Calculated properties

When Al(CH3CH(CH2)CH3)2(Me-amd) adsorbed on Al/Ni-terminated NiAl(110) (Me-amd: N,N'-dimethylacetamidinate) is calculated with rev-vdW-DF2, the aluminum–nitrogen bond length in the adsorbate is 2.14 angstrom. When adsorbed Al(N(CH3)2)(C2H5)2 on the Al-terminated (110) facet of Al3Ta is calculated with rev-vdW-DF2 (remark: some starts fell apart, so it may be short-lived), the aluminum–nitrogen bond length in the adsorbate is 2.00 angstrom and the maximum C-N bond length within the adsorbate is 1.48 angstrom.